KNaYScTe4 (#10) | rSCAN (remark: doubtful: it includes the strain energy of another functional's geometry) | energy of mixing from K2YScTe4 and Na2YScTe4 in the P2/m structure: 20.50 meV/atom